RbCO₃ (R3̄c, No. 167) (constrained to the CsCO₃ lattice) was studied in LDA (remark: doubtful: the average over energy may be far from the value at the Fermi level itself, and can even change the other way), where its density of states within about 0.2 eV of the Fermi level equals 1.114 states/eV per atom.

Within HSE06, SrAuGa₃ (I4mm, No. 107) (constrained to the SrNiGa₃ lattice) is found to have a density of states within about 0.2 eV of the Fermi level of 0.293 states/eV per atom.

Within r2SCAN+SOC, Au2AgZn (P4/mmm) (at 12 GPa) is found to have a density of states within about 0.2 eV of the Fermi level of 0.255 states/eV per atom and a mean Fermi velocity of 10.75 10⁵ m/s.

Ta₃V (Cmcm, No. 63) was studied in PBEsol, where its density of states within about 0.2 eV of the Fermi level equals 1.434 states/eV per atom.